1. Hg4SSe2Te (P-4m2): PBEsol lowest ω_opt(Γ) (< 0 if imaginary) 15.90 1/cm
2. ordered Mg0.5Hg0.5Te (Pmn2_1): PET-OMAD-S (machine-learned potential) atomic volume 33.9 Å^3/atom
3. Sr3MgO4 (Pm-3m): HSE06 calculated smallest valence-to-conduction band gap at the same k-point 3.470 eV
4. Nb6Ni3Pt (Amm2), at 8 GPa: SevenNet-l3i5 (machine-learned potential) (remark: doubtful: it relaxed to a cell whose proportions differ from the given one's by over 8%) atomic volume 15.2 Å^3/atom
5. Sr3Ga2O6 (R-3c): PBEsol lowest ω_opt(Γ) (< 0 if imaginary) 67.36 1/cm, one-third of the trace of the high-frequency dielectric tensor 3.832, directionally averaged long-wavelength refractive index 1.957, optical anisotropy Δn (n_e − n_o) -0.051
6. strontium fluorotitanate (R-3m): LDA (remark: doubtful: it includes the strain energy of another functional's geometry) heat of formation -3.86 eV atom⁻¹
7. GeSnO4 (C2), at 7.5 GPa: r²SCAN largest O–ligand distance in the first coordination shell 2.069 Å, volumetric change -30.11 %
8. Ti3Ga5 (Pmmm): SevenNet-l3i5 (machine-learned potential) lowest ω_opt(Γ) (< 0 if imaginary) 95.63 1/cm
9. Rb2TlCl5 (I4mm): PBEsol heat of formation -1.41 eV atom⁻¹
10. V4Pd5Pt3 (C2), +3% biaxial strain in the (001) plane: r²SCAN D(E) averaged from about 0.4 eV below to about 0.4 eV above E_F 0.794 states/eV per atom, average in-plane stress (tensile positive) 6.559 GPa
11. Ba2PdNiSb2 (P-6m2): MACE-MPA-0 (machine-learned potential) (remark: without LO-TO splitting) highest-frequency Γ mode without LO–TO splitting 169 1/cm
12. CsCdTlP2 (C2/m): PBEsol calculated band gap 0.15 eV
13. Hg2Be2S3Te (P4mm): HSE06 calculated band gap 0.00 eV
14. Ba3RuSb2O6 (P-3m1): CHGNet 0.3.0 (machine-learned potential) lowest ω_opt(Γ) (< 0 if imaginary) -131.2 1/cm
15. MgHg2ZnO4 (Pmm2): r2SCAN+D3(BJ) atomic volume 13.0 Å^3/atom
16. Sc4P2SbAsO16 (Immm), +1.2% uniaxial deformation along [010]: r²SCAN a-axis length 6.363 Å, b-axis length 6.758 Å, lattice constant c 11.69 Å, D_calc 4.587 g/cm^3, mean distance to the closest neighbouring atom 1.813 Å, shortest center-to-vertex distance in the Sb coordination polyhedron 1.898 Å